Computed values

bare AlN(10-10), surface N atom (bonded to 3 Al, and to Hf of the adsorbate; 0.1 Å above the adsorbate-free surface's top heavy atom) beside adsorbed HfCp(NMe2)3 (with a ligand detached from its metal), coverage 0.59 per nm² / r²SCAN on r²SCAN+rVV10 geometries (remark: partly dissociated, with a bond stretched by over 18%; at best metastable, as a reacted form is lower) / Bader charge of N (ground state) -2.25 e / Bader charge of N (with the core hole, counting its charge) -1.69 e
Si(100)-(2×1) with every dimer capped by one OH and one H, the OH groups aligned on one side of the row, N atom (in a molecule with no bond to the surface; bonded to H, N and C) of intact adsorbed benzotriazole, coverage 0.85 per nm² / r²SCAN on r²SCAN+rVV10 geometries (remark: the surface is metastable, as it has a lower form; less sure, as electrons probably drifted into a level that the hole pulls down) / Bader charge of N (with the core hole, counting its charge) -1.02 e / adsorbate's gain of Bader electrons with the core hole (which overstates the charge transfer) 0.12
unpassivated germanium (100) in the p(2×2) tilted-dimer structure, N atom (in C8H24N4Ta; bonded to 2 C and Ta, and to Ge of the surface) of the adsorbed product of the step Ta(NMe2)5 → Ta(NMe2)4* + NMe2*, coverage 0.78 per nm² / r²SCAN on r²SCAN+rVV10 geometries (remark: the product may have lower forms) / Bader charge of N (ground state) -1.28 e / Bader charge of N (with the core hole, counting its charge) -1.21 e / adsorbate's gain of Bader electrons with the core hole (which overstates the charge transfer) 0.35
wurtzite GaN (P63mc), Zn on Ga's site next to interstitial Li, charge 0 / r²SCAN / Bader charge of N (one atom 1.7 Å from the defect's centre) -1.65 e / Bader charge of N (mean over 2 atoms 2.0 Å from the defect's centre) -1.61 e / Bader charge of Ga (mean over 4 atoms 2.7 Å from the defect's centre) 1.58 e / Bader charge of N (mean over 2 atoms 2.9 Å from the defect's centre) -1.66 e / Bader charge of N (one atom 3.0 Å from the defect's centre) -1.60 e / Bader charge of N (one atom 3.1 Å from the defect's centre) -1.62 e